Simulation summary

At the harmonic transition-state theory on rev-vdW-DF2 level, the reaction Ru(CH2CHCHCH2)(PhEt)* → Ru(CH2CHCHCH)(PhEt)* + H* on Ru(0001) precovered with 7.5 H per nm² (1.59 nm² cell, PhEt: ethylbenzene) (remark: this method missed its lab check on clean surfaces' barriers; a bond is so stretched that an adsorbate may be little more than its pieces; the barrier may be far too high, as the path may not begin at the reactant's lowest pose; may be too fast, as any rise to the separated fragments isn't counted) shows a log10 of the forward rate constant in s⁻¹ (200 °C) of 5.6, a log10 of the forward rate constant in s⁻¹ (300 °C) of 6.8 and a log10 of the forward rate constant in s⁻¹ (400 °C) of 7.6. At the DFT (r2SCAN) level, an In atom (bonded to 6 O; 3.76 Å from the defect) at an O vacancy holding two H (charge +2; as one H on metal and a hydroxyl; the missing O was bonded to 4 In; nearest metals In at 2.2 Å, In at 2.2 Å, In at 2.2 Å, In at 2.7 Å and In at 3.8 Å) in In-Ga-O in the amorphous phase (In:Ga at. ratio 3:1) (remark: not checked against measurements; a learned potential made the glass; without the cell's charged background, about 0.2 eV higher per unit of positive charge; with the core hole its sign may differ) shows an initial-state In 1s binding-energy shift (relative to its element's mean in the defect-free film) of -0.01 eV and an initial-state In 1s binding-energy shift (relative to the same atom without the defect) of 0.21 eV. At the rev-vdW-DF2 level, an ordered monolayer of the alkyne C20H38 (R-C≡CH → RCC* + ½ H2, R = octadecyl) on clean Pt(111) (5 molecules per nm², 1 per cell) shows a number of gauche bonds in the tails of 0 per cell, a mean number of bonds to the surface of 5 per molecule and a mean bond length from the molecule's C to the surface's Pt of 2.08 Å. According to HSE06 ΔSCF on r2SCAN+rVV10 geometries, a Cl atom (in C6H18Cl2GeSbSi2; bonded to Ge; accepting an H bond from O; one of 2 alike) of the adsorbed product of the step O-GeCl3* + Sb(SiMe3)3 → O-GeCl2(Sb(SiMe3)2)* + SiMe3Cl (earlier: GeCl4 binds at O-H and loses Cl as HCl) on (101) face of alpha-cristobalite SiO2 carrying 4.9 hydroxyls per square nanometre as single silanols (coverage 0.61 per nm²) (remark: its lab check passed, but had no case like this; the product may have lower forms; less sure, as electrons probably drifted into a level that the hole pulls down) has a core-level Cl 2p3/2 binding energy (from the vacuum level of the adsorbate-free surface, calibrated to one measured line) of 205.15 eV.